The (010) surface of TaNb3AsP3 [Cm] (5.0 Å film) was studied in PBEsol, where its mean nearest-neighbor separation equals 2.442 Å, its slab thickness d between the centres of the outermost atoms equals 3.530 Å and its closest atom–atom distance equals 2.340 Å.

an InGaO3(0001) slab [R-3] (thickness t = 18.8 Å) was studied in PBEsol, where its mean nearest-neighbor separation equals 1.988 Å, its slab thickness d between the centres of the outermost atoms equals 16.73 Å and its closest atom–atom distance equals 1.919 Å.

an YNbN2S(11-20) slab [P-6m2] (thickness t = 5.5 Å) was studied in PBEsol, where its mean nearest-neighbor separation equals 2.101 Å, its slab thickness d between the centres of the outermost atoms equals 6.248 Å and its closest atom–atom distance equals 1.847 Å.

An atomically thin sheet of ordered MgBr0.5Cl1.5 was studied in r2SCAN, where its mean nearest-neighbor separation equals 2.479 Å, its distance between the outermost atomic planes equals 3.718 Å, its a-axis lattice constant equals 3.649 Å, its b lattice parameter equals 6.290 Å, its average distance between Cl and its 2 nearest neighbours equals 2.547 Å and its average distance between Br and its 2 nearest neighbours equals 2.511 Å.

a hcp copper(10-11) slab (thickness t = 5.9 Å) was studied in PBE, where its mean nearest-neighbor separation equals 2.535 Å, its slab thickness d between the centres of the outermost atoms equals 4.113 Å and its closest atom–atom distance equals 2.521 Å.

Within PBE, the (010) surface of Ni2GeSi [P21/m] (3.4 Å film) is found to have a mean nearest-neighbor separation of 2.248 Å, a slab thickness d between the centres of the outermost atoms of 2.938 Å and a closest atom–atom distance of 2.212 Å.

An atomically thin sheet of orthorhombic germanium monoselenide (3 monolayers) was studied in rev-vdW-DF2, where its mean nearest-neighbor separation equals 2.565 Å, its distance between the outermost atomic planes equals 13.68 Å and its mean interlayer distance equals 5.542 Å.

an Ag2In5(100) slab [C2/m] (thickness t = 10.0 Å) was studied in PBEsol (remark: doubtful: the cells may differ in a second way, such as a distortion that only some of them made, so their differences needn't come from the stated change), where its mean nearest-neighbor separation equals 2.838 Å, its slab thickness d between the centres of the outermost atoms equals 8.991 Å and its closest atom–atom distance equals 2.759 Å.

Within PBE+D3(BJ), an atomically thin sheet of Zn2NCl [P3m1] (4 monolayers) is found to have a mean nearest-neighbor separation of 2.053 Å, a distance between the outermost atomic planes of 22.97 Å and a mean interlayer distance of 6.480 Å.

Within PBE, the (100) surface of SnSi2CGe2 [Imm2] (3.8 Å film) is found to have a mean nearest-neighbor separation of 2.057 Å, a slab thickness d between the centres of the outermost atoms of 3.031 Å and a closest atom–atom distance of 1.814 Å.

Within PBEsol, an ordered AlP0.6As0.4(11-20) slab [R3m] (thickness t = 7.9 Å) is found to have a mean nearest-neighbor separation of 2.367 Å, a slab thickness d between the centres of the outermost atoms of 6.600 Å and a closest atom–atom distance of 2.325 Å.

a TiPtSi2(100) slab [Pmn2_1] (thickness t = 8.0 Å) was studied in PBEsol, where its mean nearest-neighbor separation equals 2.499 Å, its slab thickness d between the centres of the outermost atoms equals 6.251 Å and its closest atom–atom distance equals 2.455 Å.

Within r2SCAN, a hexagonal molybdenum monophosphide(11-20) slab (thickness t = 8.0 Å) is found to have a mean nearest-neighbor separation of 2.410 Å, a slab thickness d between the centres of the outermost atoms of 6.681 Å and a closest atom–atom distance of 2.377 Å.

Within PBEsol, a barium zinc oxysulfide(100) slab [Cmcm] (thickness t = 9.8 Å) is found to have a mean nearest-neighbor separation of 2.214 Å, a slab thickness d between the centres of the outermost atoms of 8.319 Å and a closest atom–atom distance of 1.848 Å.

a hexagonal GST-124(10-11) slab (thickness t = 7.5 Å) was studied in PBE, where its mean nearest-neighbor separation equals 2.838 Å, its slab thickness d between the centres of the outermost atoms equals 8.101 Å and its closest atom–atom distance equals 2.741 Å.

Within PBE, a lithium nickelate(001) slab [I4_1/amd] (thickness t = 6.2 Å) is found to have a mean nearest-neighbor separation of 1.940 Å, a slab thickness d between the centres of the outermost atoms of 4.696 Å and a closest atom–atom distance of 1.889 Å.

Within PBE+D3(BJ), a sheet of WMoS3Se [Pm] (3 layers) is found to have a mean nearest-neighbor separation of 2.424 Å, a distance between the outermost atomic planes of 15.63 Å and a mean interlayer distance of 6.164 Å.

an indium metal(001) slab [I4/mmm] (thickness t = 20.2 Å) was studied in r2SCAN, where its mean nearest-neighbor separation equals 3.298 Å, its slab thickness d between the centres of the outermost atoms equals 18.23 Å and its closest atom–atom distance equals 3.294 Å.

Within LDA, a Ti6C5N(010) slab [C2/m] (thickness t = 9.0 Å) is found to have a mean nearest-neighbor separation of 2.055 Å, a slab thickness d between the centres of the outermost atoms of 7.497 Å and a closest atom–atom distance of 1.976 Å.

a wurtzite beryllia(11-20) slab (thickness t = 8.1 Å) was studied in PBEsol, where its mean nearest-neighbor separation equals 1.587 Å, its slab thickness d between the centres of the outermost atoms equals 6.689 Å and its closest atom–atom distance equals 1.524 Å.

Within PBE, a LaNiSi2(001) slab [Cmcm] (thickness t = 4.1 Å) is found to have a mean nearest-neighbor separation of 2.497 Å, a slab thickness d between the centres of the outermost atoms of 2.252 Å and a closest atom–atom distance of 2.277 Å.

The (010) surface of WGeSi [Fmm2] (7.0 Å film) was studied in PBE, where its mean nearest-neighbor separation equals 2.547 Å, its slab thickness d between the centres of the outermost atoms equals 5.279 Å and its closest atom–atom distance equals 2.500 Å.

A (001) surface slab of niobium(IV) carbide (~11 Å thick, outermost Nb replaced by Ti) was studied in PBE, where its mean nearest-neighbor separation equals 2.149 Å, its distance between the outermost atomic planes equals 8.852 Å and its minimum distance d_min from a substitution site to any atom in the rest of the slab equals 2.051 Å.

An atomically thin sheet of MoSeTe [P-3m1] (4 monolayers) was studied in PBE+D3(BJ), where its mean nearest-neighbor separation equals 2.597 Å, its distance between the outermost atomic planes equals 23.27 Å and its mean interlayer distance equals 6.563 Å.

The (100) surface of HfTiO4 [C2/m] (5.0 Å film) was studied in PBEsol, where its mean nearest-neighbor separation equals 1.939 Å, its slab thickness d between the centres of the outermost atoms equals 3.449 Å and its closest atom–atom distance equals 1.876 Å.

The (001) surface of fcc La [Fm-3m] (5.1 Å film) was studied in r2SCAN, where its mean nearest-neighbor separation equals 3.630 Å, its slab thickness d between the centres of the outermost atoms equals 2.490 Å and its closest atom–atom distance equals 3.630 Å.

Within PBEsol, a CdHgZn3S5(11-20) slab [R3m] (thickness t = 7.8 Å) is found to have a mean nearest-neighbor separation of 2.329 Å, a slab thickness d between the centres of the outermost atoms of 6.756 Å and a closest atom–atom distance of 2.237 Å.

Within PBE, a zinc germanium dinitride(11-20) slab [R3m] (thickness t = 9.7 Å) is found to have a mean nearest-neighbor separation of 1.866 Å, a slab thickness d between the centres of the outermost atoms of 8.676 Å and a closest atom–atom distance of 1.755 Å.

a hafnium mononitride(11-20) slab [P6_3mc] (thickness t = 5.2 Å) was studied in PBEsol, where its mean nearest-neighbor separation equals 2.033 Å, its slab thickness d between the centres of the outermost atoms equals 3.538 Å and its closest atom–atom distance equals 2.022 Å.

a RuNiAl2(110) slab [P4/mmm] (thickness t = 4.2 Å) was studied in PBEsol, where its mean nearest-neighbor separation equals 2.467 Å, its slab thickness d between the centres of the outermost atoms equals 2.120 Å and its closest atom–atom distance equals 2.445 Å.

Within PBEsol, the (10-10) surface of Zr3CN2 [P-3m1] (11.3 Å film) is found to have a mean nearest-neighbor separation of 2.178 Å, a slab thickness d between the centres of the outermost atoms of 9.937 Å and a closest atom–atom distance of 2.024 Å.

a GaBNP(11-20) slab [R3m] (thickness t = 6.4 Å) was studied in PBE, where its mean nearest-neighbor separation equals 1.712 Å, its slab thickness d between the centres of the outermost atoms equals 5.268 Å and its closest atom–atom distance equals 1.422 Å.